DFT results

According to r2SCAN, Ca$_{2}$CuGa$_{2}$P$_{3}$ [P$\bar{6}$m2, #187] has an E$_{f}$ of -0.9 eV per atom.